Simulation summary

Compound, Symmetry, Case, Method, Remark, Ideal shear strength τ_max (first peak of true stress vs. strain) [GPa]
NiGe, Pnma, "MnP-type structure, axes b < a < c, in shear on (010) along [100], other stresses relaxed", PBEsol, the same calculation in r2SCAN missed its lab check, 13.8